Calculated properties

tetragonal SnO, interstitial tin (Snᵢ) by r2SCAN+rVV10 with HSE06 band edges (remark: further charges may be stable) => unpaired electrons (charge +2) 0.00, unpaired electrons (charge +1) 1